Calculated properties

Compound  Space group  Case  Method  DOS within ~0.4 eV of EF [states/eV per atom]
Hf2Zr2CN2  R3m  -  DFT (PBEsol)  0.434
tungsten titanium molybdenum telluride WTiMo2Te8  Pmm2  neutral Ti-on-Mo antisite defect (Ti_Mo) (site 1 of 2), supercell of 24 atoms  r2SCAN+rVV10  0.575